Calculated properties

Task: estimate the one-shot HSE06 on r²SCAN+rVV10 orbitals and geometries result for a substrate-free Hf0.5Zr0.5O2 film 6 cation layers thick, cut parallel to the (010) plane of the antipolar Pbca crystal (indexed on a 10.0 × 5.2 × 5.1 Å cell, Hf and Zr in alternate planes, in-plane lattice relaxed, with areas as cut, bare) (remark: not checked against measurements; the k-mesh can miss a band edge).
Answer: ionization energy of the surface with the higher vacuum level 9.06 eV, depth of the valence band maximum below the lower of the two surface vacuum levels 8.22 eV, χ (face with higher E_vac) 4.30 eV, electron affinity of the surface with the lower vacuum level 3.46 eV and calculated band-gap energy (counting any surface states) 4.77 eV